Q: What does PBE+U give for FeCrGaO4 [#74]?
A: The largest atomic spin magnetic moment is 3.710 Bohr magnetons.

Task: estimate the r2SCAN result for Sr3HfMoO7 [#107] (remark: doubtful).
Answer: largest atomic spin magnetic moment 1.391 Bohr magnetons